Computed values

Within rev-vdW-DF2, CO2(ads) → CO(ads) + O(ads) on tetragonal MoSi2(112) (Si termination, O precoverage 7.3 nm⁻²) (periodic surface cell of 1.24 square nanometres) (remark: this method missed its lab check on clean surfaces' barriers; the layer has a lower arrangement that the search missed; the surface itself rearranges; counts from the reactant's rearranged layer; the top may be too high, as its layer is in a higher form than the reactant's; may include a further rebuilding of the surface; any barrier to entering the layer is left out; only an estimate, as no saddle converged) is found to have an energy of the transition state relative to the gas-phase reactant of -0.78 eV.
An O atom (bonded to 2 Ga and 1 Zn; 3.56 Å from the defect) at an O vacancy (charge +2; the missing O was bonded to 2 In, 1 Ga and 1 Zn; nearest metals Zn at 1.9 Å, Ga at 2.0 Å, In at 2.3 Å, In at 3.1 Å and In at 3.6 Å) in amorphous InGaZnO4 of low density (5.24 g/cm³) was studied in HSE06 on r²SCAN geometries (remark: such values missed their lab check; a learned potential made the glass; includes a lasting rearrangement of the glass), where its quadrupole coupling C_Q of ¹⁷O equals 5.32 MHz.